Simulation summary

isotropic Eliashberg theory in r²SCAN run on rhombohedral Er2NiS (erbium nickel sulfide) (R-3m), spin-orbit: if heavy finished: superconducting critical temperature T_c (isotropic Migdal–Eliashberg, r2SCAN, with any spin–orbit coupling correction) = 2.4 K